Computed values

Task: estimate the transition-state theory on rev-vdW-DF2//r²SCAN+rVV10 result for the reaction MoO2Cl2 → MoO2Cl* + Cl* at a full inhibitor layer of ethanol (bound by EtOH → C2H5O* + ½ H2; 5.9 per nm²) on clean (110) facet of Mo (1.54 nm² surface unit cell, gas-phase pressure of 10 Pa) (remark: not checked against measurements; from a constrained structure, not a true saddle; the adsorbed precursor is ionized, so this holds only at about one per cell; the inhibitors move aside, over an unknown barrier; the top may be a constrained point on the way into the layer; with estimated vibrations).
Answer: Arrhenius activation energy at 400 °C, relative to the adsorbed state 0.51 eV and log10 of the first-order rate constant for reaction of the adsorbed species, in s⁻¹, at 400 °C 8.0

Task: estimate the optB88-vdW//rev-vdW-DF2 result for cyclo[C(CH(CH3)2)CHCHC(CH2)CHCH]* → cyclo[C(C(CH3)2)CHCHC(CH2)CHCH]* + H* on Ru(0001) (remark: the same calculation in rev-vdW-DF2 missed its lab check).
Answer: activation barrier relative to the adsorbed reactant 0.55 eV

Q: What does ωB97M-V//ωB97X-D3(BJ) give for gaseous Al(OH)3 (name: trihydroxoaluminium) (remark: not checked against measurements)?
A: The vertical ionization energy is 11.86 eV and the adiabatic ionisation energy is 10.94 eV.

Task: estimate the optB88-vdW//rev-vdW-DF2 result for adsorbed CH2C(C)OH on Rh(211) (remark: the same calculation in rev-vdW-DF2 missed its lab check).
Answer: formation energy referenced to gas-phase CH4, H2O and H2 2.63 eV

Q: What does scalar-relativistic r²SCAN give for an isolated pair of neutral W and Ir atoms (lowest electronic state found)?
A: The energy of the highest occupied orbital at an internuclear distance of 1 Å is -4.85 eV, the energy of the highest occupied orbital at an internuclear distance of 1.1 Å is -4.18 eV, the energy of the highest occupied orbital at an internuclear distance of 1.2 Å is -4.22 eV, the energy of the highest occupied orbital at an internuclear distance of 1.3 Å is -3.28 eV, the energy of the highest occupied orbital at an internuclear distance of 1.4 Å is -3.44 eV and the energy of the highest occupied orbital at an internuclear distance of 1.5 Å is -3.59 eV.

Q: What does DFT (r2SCAN) give for a Ga atom (bonded to 4 O; 2.84 Å from the defect) at interstitial H (charge +1; as a hydroxyl; nearest metals Ga at 2.5 Å, In at 2.6 Å, In at 2.8 Å, Zn at 2.8 Å and Ga at 2.8 Å) in amorphous InGaZnO4 (remark: such values missed their lab check; a learned potential made the glass; the sign means little, as η is near 1)?
A: The ⁷¹Ga quadrupolar coupling constant C_Q is 18.8 MHz and the asymmetry ηQ of the quadrupole coupling tensor is 0.97.

Q: What does transition-state theory on rev-vdW-DF2//r²SCAN+rVV10 give for the reaction O-H* + Ru(cymene)(chd) → O-Ru(cymene)(chd·H)* (Ru(cymene)(chd) = (1,3-cyclohexadiene)(p-cymene)ruthenium) at a full inhibitor layer of bis(dimethylamino)dimethylsilane (bound by SiMe2(NMe2)2 + H* → SiC4H12N* + C2H7N; 2.1 per nm²) on amorphous SiO2 film surface with an areal OH density of 4.1/nm² (1.45 nm² surface unit cell, gas-phase pressure of 10 Pa) (remark: not checked against measurements; an unconfirmed saddle; one patch of a glass that a learned potential made; the slab has a lower form; with estimated vibrations)?
A: The Arrhenius activation energy at 250 °C, relative to the adsorbed state is 1.90 eV, the log10 of the first-order rate constant for reaction of the adsorbed species, in s⁻¹, at 250 °C is -6.3, the common logarithm of the rate coefficient for the reverse process (per second) at 250 °C is 11.6 and the log10(forward TOF / s⁻¹) at 250 °C, without the back reaction is -15.2.

Q: What does RPBE//rev-vdW-DF2 give for adsorbed Al(C2H5)Cl2 on the Al-terminated γ-TiAl(110) surface (remark: the same calculation in rev-vdW-DF2 missed its lab check on binding energies)?
A: The G_ads (harmonic), 10 Pa, 200 °C is 0.38 eV, the G_ads (harmonic), 10 Pa, 300 °C is 0.65 eV and the G_ads (harmonic), 10 Pa, 400 °C is 0.91 eV.

Q: What does RPBE at r²SCAN's lattice give for Zr on Hf's site next to interstitial H in monoclinic HfO2 (P21/c) (charge +1, C1 symmetry, local vibrational mode: the highest of 2, mainly a stretch of O-H)?
A: The harmonic wavenumber ν̃ is 3420 cm^-1.

Q: What does r²SCAN+rVV10 give for an N atom (bonded to 2 Ni and 3 Al of the surface) of reacted NF3 (split into N (on Al and Ni) and 3 × F (on Al)) on bare NiAl(110) (coverage 1.08 per nm²) (remark: other products may be lower)?
A: The N–Ni bond length to the surface is 1.86 Å, the d_min(N_ads–Al_surf) is 1.91 Å, the longest N–Al bond length to the surface is 2.05 Å and the z − z(top heavy atom of the adsorbate-free surface) is 0.1 Å.

Q: What does DFT (PBEsol) give for LN (LiNbO3) (R3c) (LiNbO3 prototype, uniaxial deformation normal to the (11-20) plane, zero transverse strain) (remark: not checked against measurements)?
A: The theoretical strength σth without Poisson contraction (uniaxial strain, first Cauchy stress peak) is 9.67 GPa and the critical engineering strain εc at peak tensile stress is 7.5 %.

Task: estimate the LAK + Boltzmann transport with a constant relaxation time result for Pd3Bi (Pmma) (r2SCAN structure, axes c < b < a) (remark: the same calculation in r2SCAN missed its lab check on Hall coefficients for a constant mean free path; a component's sign depends on the scattering that is assumed).
Answer: normal Hall coefficient at 295 K (low field along a, negative for n-type conduction) 0.807 ×10⁻¹⁰ m³/C, initial slope dρ_H/dB of the ordinary Hall resistivity for B ∥ b at 295 K (negative if electron-like) -7.17 ×10⁻¹⁰ m³/C, ordinary Hall resistivity per unit field ρH/B at 295 K for weak B along c (negative for electron-like conduction) -0.162 ×10⁻¹⁰ m³/C and orientation-averaged normal Hall coefficient at 295 K (low field, negative for n-type conduction) -2.17 ×10⁻¹⁰ m³/C

Q: What does HSE06-D3(BJ)//r²SCAN+rVV10 give for the etch step (*Ge)(*Si)(*SiH)SiF + HF(g) → (*Ge)(*Si)SiF2 + *SiH2 (HF breaking the Si-Si dimer bond; Ge in place of one of the site's Si neighbours) on Si(100) 2×1 with both atoms of every dimer bearing one H (simulation cell with a 1.18 nm² cross-section parallel to the surface) (remark: r2SCAN+rVV10 missed its lab check on barriers)?
A: The energy barrier from the adsorbed state is 1.56 eV, the ETS relative to the separated reactants is 1.23 eV and the reverse barrier is 2.62 eV.

Q: What does RPBE//r²SCAN+rVV10 give for the ligand transfer O* + SOCl2 → O-SOCl* + Cl*, which hands Cl to a top Sn atom (originally bonded to 5 O) on bare rutile SnO2(110) (1.29 nm² cell) (remark: not checked against measurements; sensitive to the slab's thickness)?
A: The adsorption energy before reaction (negative if bound) is 0.00 eV and the reaction energy ΔEr from the isolated reactants to the product is -1.16 eV.

Task: estimate the r²SCAN+rVV10 result for AlCl3 adsorbed on Si0.5Ge0.5(100), with OH on each dimer's Si and H on its Ge, on alternate sides of the row (coverage 0.82 per nm², intact) (remark: one random arrangement of the alloy).
Answer: distortion energy of the surface on adsorption 0.26 eV, ΔE_def of the adsorbate 0.41 eV, interaction energy between the distorted adsorbate and distorted surface -2.56 eV, nonlocal dispersion component of E_ads -0.31 eV, adsorption ΔZPE 0.03 eV and ω_max of the adsorbate (harmonic) 568 cm^-1

Q: What does DFT (PBEsol) give for a single Ru adatom at a close-packed step on vicinal Ir(100) (remark: the same calculation in r2SCAN+rVV10 missed its lab check on metal adatoms; functionals disagree on its spin)?
A: The adsorption energy of the adatom attached to the step from the lower terrace, free-atom reference (negative = bound) is -7.328 eV.

Task: estimate the harmonic transition-state theory on r²SCAN+rVV10//rev-vdW-DF2 result for the reaction CH2C(O)CHCO* → CHC(O)CHCO* + H* on Co(0001) (remark: the same calculation in rev-vdW-DF2 missed its lab check on barriers).
Answer: log10 of the forward rate constant in s⁻¹ at 200 °C 2.8, log10 of the forward rate constant in s⁻¹ at 300 °C 4.6, log10 of the forward rate constant in s⁻¹ at 400 °C 5.9 and 300 °C reverse rate constant per site at unit coverages, log10(k/s⁻¹) 8.6

Q: What does r²SCAN-D4//ωB97X-D3(BJ) give for the gas-phase ion-pair formation e⁻ + MoCl3(NCMe)2 → MoCl2(NCMe)2⁺ + Cl⁻ + e⁻ (NCMe: acetonitrile) (remark: not checked against measurements)?
A: The reaction threshold energy from thermochemistry at 0 K is 6.02 eV.

Task: estimate the DFT (r2SCAN) result for the point defect Sn_B in zinc-blende boron phosphide (charge state +1).
Answer: Sn-P bond length (4 nearest P atoms) 2.32 Å and stretching force constant between tin and each of its 4 nearest phosphorus atoms 15.6 eV/Å²

Q: What does PBEsol + Landauer transport give for the Σ5 (210)[001] symmetric tilt grain boundary in bcc Nb (remark: the same calculation in r2SCAN missed its lab check)?
A: The Sharvin-corrected specific resistance is 0.502 fΩ m², the mean electron reflection probability is 49.1 % and the Landauer conductance per unit area is 0.9771 ×10¹⁵ S/m².

Q: What does HSE06 on r²SCAN+rVV10 geometries give for m-phase HfO2 (space group P21/c) with 12.5% Ce on the cation sublattice in a clustered, adjacent-site configuration (no external stress, supercell composition Hf28Ce4O64) (remark: not checked against measurements)?
A: The shift of the highest occupied level from its position in the polar Pca2_1 phase, using anion alignment is 0.00 eV and the ΔEC relative to the polar Pca21 phase (aligned at the anions) is 0.05 eV.

Q: What does hybrid DFT (HSE06) give for CuBe (Pm-3m) (remark: not checked against measurements)?
A: The ρλ at constant λ is 6.34 ×10⁻¹⁶ Ω m².

Q: What does B2GP-PLYP-D3(BJ)//ωB97X-D3(BJ) give for the gas-phase dissociation TiF(NMe2) → TiF + NMe2 (remark: not checked against measurements)?
A: The bond dissociation energy at 0 K is 3.60 eV.

Task: estimate the ωB97M-V/SMD//B3LYP-D4 result for the third transition state in the aqueous cleavage of the Si-N bond of SiF3-N(SiH3)2 (a cluster model of silicon nitride) by HF2⁻ with NH4⁺ (3 further explicit waters, etchant at 1 mol/L, its parts already together, associative path; at this point: 2 H transfers).
Answer: WBI(Si–N_leaving) 0.54, IAO-derived charge of the silicon center 1.94 e and charge of the departing N atom in the intrinsic atomic orbital basis -1.30 e